First-principles data

cubic Y2O3 (Ia-3), Ca on Y's site next to interstitial H, charge -1, spin 1/2, on the Y site with 6 O at a mean 2.28 Å, about C1 symmetry, nucleus: Ca with 6 O at 2.36 to 2.38 Å, part of the defect, 4.15 Å from the atom with the most spin by PBEsol on HSE06 geometries (remark: this charge is never the stable one; the isotropic part lacks core polarization) -> ⁴³Ca Fermi-contact hyperfine constant -3.14 MHz, anisotropic ⁴³Ca hyperfine constant b (A∥ = a + 2b) -0.55 MHz